{"compound": "ZnSiO3 (zinc metasilicate)", "space_group": "Ibam", "method": "DD-PBE0", "calculated maximum bandgap in the neighbourhood of the Fermi energy [eV]": 7.596, "calculated E_LUMO − E_HOMO [eV]": 7.596}
{"compound": "ZrCr2Al4", "space_group": "I4/mmm", "system": "neutral Zr vacancy, 28-atom cell", "method": "MS1", "remark": "doubtful: the cells may differ in a second way, such as a distortion that only some of them made, so their differences needn't come from the stated change", "DOS within ~0.4 eV of EF [states/eV per atom]": 0.639}
{"compound": "cuprite cuprous oxide", "system": "Bi-on-Cu substitution, 1 in 16", "experimental value": "undoped Cu2O (cuprite, Pn-3m): band gap = 2.06 eV", "method": "HSE", "calculated maximum bandgap in the neighbourhood of the Fermi energy [eV]": 0.365, "calculated E_LUMO − E_HOMO [eV]": 0.365, "net μ_spin per cell [Bohr magnetons]": 1.992, "maximum local spin moment [Bohr magnetons]": 0.526}
{"compound": "Fe2P4RhRu", "space_group": "Pm", "method": "r²SCAN", "cell volume per atom [Å³ per atom]": 12.4}
{"compound": "GaIn7S3Se5", "system": "Sn-on-In substitution (site 1 of 7) in a sheet, 1 in 14", "method": "HSE", "substitution energy E_sub [eV]": 1.63}
{"compound": "Y2ZnAl", "space_group": "Fm-3m", "system": "neutral Zn-on-Al antisite, 32-atom cell", "method": "GGA-PBEsol", "DOS within ~0.4 eV of EF [states/eV per atom]": 0.702}
{"compound": "fluorite-type purple plague", "method": "OFR2", "DOS within ~0.4 eV of EF [states/eV per atom]": 0.303}
{"compound": "Nb2TaW8", "space_group": "C2/m", "method": "HSE", "remark": "doubtful: it includes the strain energy of another functional's geometry", "heat of formation [eV/atom]": -0.07}
{"compound": "Hf3RhPd2Al3", "system": "(10-10) film, about 12 Å thick (on the ordered crystal's own axes), with Pt for the outermost Pd", "method": "DFT-LDA", "DOS within ~0.2 eV of EF [states/eV per atom]": 0.733}
{"compound": "Rh2Co3", "space_group": "R-3m", "system": "(10-11) surface, 11.2 Å film", "method": "r²SCAN", "electron work function [eV]": 4.52}
{"compound": "Mg3Nb6O11", "space_group": "P-3m1", "system": "Pb substituting for Nb, 1 in 12", "method": "HSE", "remark": "doubtful: the run may have ended in a false, metastable or unconverged electronic or spin state", "calculated maximum bandgap in the neighbourhood of the Fermi energy [eV]": 0.289, "calculated E_LUMO − E_HOMO [eV]": 0.000, "net μ_spin per cell [Bohr magnetons]": 0.500, "maximum local spin moment [Bohr magnetons]": 0.075}
{"compound": "cubic strontium ferrate(IV)", "system": "neutral Fe vacancy, 35-atom cell, from the pure elements", "method": "r²SCAN", "formation energy [eV]": 5.80}